| Formula | Space group | Method | Energy relative to the Pca21 structure [meV/atom] |
|---|---|---|---|
| anatase hafnium dioxide | I4_1/amd | DFT-LDA | 75.71 |